Formula & Symmetry & Case & Method & Result \\
\hline
InGaF$_{6}$ & R$\bar{3}$ & - & PET-OMAD-S (machine-learned potential) & Voigt–Reuss–Hill shear modulus 28.38 GPa; Hill-averaged Young's modulus 61.37 GPa; largest normal-mode wavenumber at the simulation cell's Brillouin-zone center 608.7 cm-1; E$_{mix}$ (ref. GaF$_{3}$ and InF$_{3}$, both R$\bar{3}$c) -4.957 meV atom⁻¹; Poisson's ratio (Hill) 0.081; polycrystalline longitudinal elastic wave velocity v$_{l}$ 3.667 km s⁻¹ \\
KNaMg$_{2}$Sn$_{4}$O$_{10}$F$_{2}$ & C2/m & - & PBEsol & Voigt–Reuss–Hill shear modulus 18.04 GPa; Hill-averaged Young's modulus 46.87 GPa; Poisson's ratio (Hill) 0.299; polycrystalline longitudinal elastic wave velocity v$_{l}$ 3.910 km s⁻¹; polycrystalline transverse sound velocity 2.095 km s⁻¹ \\
Sc$_{3}$Pd$_{2}$Zn & P4/mmm & - & PET-OMat-S (machine-learned potential) & Voigt–Reuss–Hill shear modulus 38.59 GPa; Hill-averaged Young's modulus 102.0 GPa; C$_{11}$ 133.8 GPa; C$_{12}$ 79.47 GPa; C$_{13}$ 75.08 GPa; C$_{33}$ 128.8 GPa \\
Si$_{4}$GeSn$_{3}$ & P2 & - & HSE12s & Voigt–Reuss–Hill shear modulus 46.94 GPa; Hill-averaged Young's modulus 115.1 GPa; Poisson's ratio (Hill) 0.226; estimated Vickers hardness (empirical correlation) 7.087 GPa; polycrystalline longitudinal elastic wave velocity v$_{l}$ 5.476 km s⁻¹; polycrystalline transverse sound velocity 3.257 km s⁻¹ \\
magnesium iron hydride & Fm$\bar{3}$m & P = 20 GPa & PBEsol & Voigt–Reuss–Hill shear modulus 93.82 GPa; Hill-averaged Young's modulus 234.6 GPa; C$_{11}$ 269.4 GPa; C$_{12}$ 100.2 GPa; C$_{44}$ 100.5 GPa \\
Zn$_{7}$S$_{5}$Te$_{2}$ & R3m & - & Stillinger-Weber (force field) & Voigt–Reuss–Hill shear modulus 36.37 GPa; Hill-averaged Young's modulus 97.96 GPa; C$_{11}$ 190.8 GPa; C$_{12}$ 95.49 GPa; C$_{13}$ 70.27 GPa; C$_{33}$ 130.9 GPa \\
CaZnAl$_{6}$ & P4/mmm & - & MACE-MPA-0 (machine-learned potential) & Voigt–Reuss–Hill shear modulus 26.04 GPa; Hill-averaged Young's modulus 67.93 GPa; C$_{11}$ 86.17 GPa; C$_{12}$ 29.57 GPa; C$_{13}$ 50.42 GPa; C$_{33}$ 97.26 GPa \\
Ti$_{2}$NiPd$_{5}$ & I4/mmm & - & PET-OMat-S (machine-learned potential) & Voigt–Reuss–Hill shear modulus 88.79 GPa; Hill-averaged Young's modulus 228.2 GPa; largest normal-mode wavenumber at the simulation cell's Brillouin-zone center 249.4 cm-1; E$_{mix}$ (ref. TiNi$_{3}$ and TiPd$_{3}$, both Pm$\bar{3}$m) 27.18 meV atom⁻¹; Poisson's ratio (Hill) 0.285; polycrystalline longitudinal elastic wave velocity v$_{l}$ 5.499 km s⁻¹ \\